{"formula": "MgCd₂STe₂(11-20) surface", "sg": "P3m1", "case": "d_slab = 11.0 Å", "xc": "HSE", "ionization potential [eV]": 6.04}
{"formula": "YSc2InN4", "sg": "Imma", "case": "(110) surface, 6.9 Å film", "xc": "HSE", "ionization potential [eV]": 4.25}
{"formula": "FrNa₂Bi(010) surface", "sg": "Pmmn", "case": "d_slab = 7.6 Å", "xc": "HSE", "remark": "doubtful: this k-mesh is coarse for a metal", "ionization potential [eV]": 2.90}
{"formula": "RbZnP", "sg": "P-6m2", "case": "(11-20) surface, 6.1 Å film", "xc": "HISS+SOC", "ionization potential [eV]": 4.09}
{"formula": "LaSeCl", "sg": "Pnma", "case": "(100) surface, 7.5 Å film", "xc": "r2SCAN+SOC", "ionization potential [eV]": 5.86}
{"formula": "In₂S₂Se", "sg": "R-3m", "case": "nanosheet, 1L", "xc": "rMGGAC", "remark": "doubtful: the run may have ended in a false, metastable or unconverged electronic or spin state", "ionization potential [eV]": 7.26}
{"formula": "CoCl3", "sg": "C2/m", "case": "sheet, 3 layers", "xc": "r2SCAN+rVV10", "ionization potential [eV]": 7.12}
{"formula": "ordered InP₀.₄As₀.₆(100) surface", "sg": "C2", "case": "d_slab = 14.2 Å", "xc": "GGA-PBEsol", "ionization potential [eV]": 4.76}